- marcasite-type NiSb2(010) deposited on hexagonal GaS(0001): r2SCAN+rVV10 with HSE06 band edges (remark: this method failed a lab check: a barrier's change between two metals on one substrate) Schottky barrier to the conduction band 0.79 eV, Schottky barrier to the valence band 1.49 eV
- tetragonal CuAl2(110) deposited on monoclinic As2Te3(100): r2SCAN+rVV10 with HSE06 band edges (remark: this method failed a lab check: a barrier's change between two metals on one substrate) Schottky barrier to the conduction band 0.21 eV, Schottky barrier to the valence band 0.46 eV
- GaN(0001)–Pd interface: r2SCAN with HSE06 band edges (remark: this method failed its lab check) Schottky barrier to the conduction band 1.46 eV, Schottky barrier to the valence band 1.69 eV [expt.: Pd on GaN: Schottky barrier for electrons = 0.9 eV (film, Si-doped, MBE, ex situ contact, ideality factor 1.9), Schottky barrier for holes = 1.5 eV (chemically cleaned, air-exposed surface, SXPS)]
- I4/mmm NbGa3(101) on Fm-3m BaSe(100): r2SCAN+rVV10 with HSE06 band edges (remark: this method failed a lab check: a barrier's change between two metals on one substrate) Schottky barrier to the conduction band 0.70 eV, Schottky barrier to the valence band 1.97 eV
- hexagonal Pt2B(0001) deposited on cubic GaAs(111)B: r2SCAN+rVV10 with HSE06 band edges (remark: this method failed a lab check: a barrier's change between two metals on one substrate) Schottky barrier to the conduction band 0.91 eV, Schottky barrier to the valence band 0.39 eV
- Cmcm Nb2B3(010) on Pmn21 Cu3PSe4(110): r2SCAN+rVV10 with HSE06 band edges (remark: this method failed a lab check: a barrier's change between two metals on one substrate) Schottky barrier to the conduction band 0.65 eV, Schottky barrier to the valence band 0.42 eV
- AlN(10-10)–Mg2La interface: r2SCAN with HSE06 band edges (remark: this method failed its lab check) Schottky barrier to the conduction band 2.17 eV, Schottky barrier to the valence band 3.43 eV
- AgMg(110) on ZrO2(001) (baddeleyite structure): r2SCAN+rVV10 with HSE06 band edges Schottky barrier to the conduction band 0.87 eV